First-principles data

## undercoordinated Si atom (two bonds to O, one to Si, one dangling) near the boundary between SiO2 and the (110) surface of Si0.75Ge0.25 strained to a Si substrate, 1.4 Å into the amorphous SiO2 from interface 1, total charge 0, reaction: Si• + NH3 → Si-NH2 + H
r2SCAN+rVV10 results
remark: one path at one site in one model; the released atom ends up bonded, not free; an end point may not be fully relaxed; not checked against measurements
initial-state energy on the reaction path, measured from the bare neutral dangling bond and isolated NH3: -0.03 eV

## threefold-coordinated Si with two O and one Si neighbours and an unpaired dangling bond, near the SiO2/Si(110) interface, 1.4 Å into the amorphous SiO2 from interface 1, total charge 0, reaction: Si• + NH3 → Si-NH2 + H
HISS results
remark: one path at one site in one model; the released atom ends up bonded, not free; an end point may not be fully relaxed; not checked against measurements
initial-state energy on the reaction path, measured from the bare neutral dangling bond and isolated NH3: 0.39 eV

## As DB (AsGaIn back-bonded) near Al2O3/In0.5Ga0.5As(001) with As termination, 1.4 Å into the In0.5Ga0.5As from interface 2, the lower As-terminated (001) face of In0.5Ga0.5As against Al2O3, total charge 0, reaction: As• + NH3 → As-NH2 + H
HSE06 hybrid DFT results
remark: one path at one site in one model; the bonds that change differ from those named; the released atom ends up bonded, not free; not checked against measurements
initial-state energy on the reaction path, measured from the bare neutral dangling bond and isolated NH3: -0.76 eV
ΔETS vs. DB⁰ + NH3(g): 0.20 eV

## near-interface Si dangling bond with three Si neighbours in HfO2/SiO2/Si(001), 0.6 Å into the Si from interface 4, the lower (001) face of Si against SiO2, total charge 0, reaction: Si• + NH3 → Si-NH2 + H
LC-ωPBE results
remark: one path at one site in one model; the bonds that change differ from those named; the released atom ends up bonded, not free; not checked against measurements
initial-state energy on the reaction path, measured from the bare neutral dangling bond and isolated NH3: 0.34 eV
ΔETS vs. DB⁰ + NH3(g): 1.76 eV